DFT results

## SrGe2F6 (space group #12)
r2SCAN and r2SCAN+rVV10 results
wavenumber of the highest-lying longitudinal polar phonon: 591 cm^-1